DFT results

Q: What does r2SCAN give for TiCl<sub>4</sub> in P2/c (remark: doubtful)?
A: The hole effective mass m<sub>h</sub>* harmonically averaged over directions is 1.454 m₀.

Task: estimate the PBEsol result for cubic perovskite AgTaO<sub>3</sub> (biaxial ε<sub>∥</sub> = -3%, (001) plane).
Answer: hole effective mass m<sub>h</sub>* harmonically averaged over directions 0.811 m₀, total energy per atom referenced to zero strain 40.33 meV/atom and average in-plane normal stress (+ tensile, − compressive) -18.23 GPa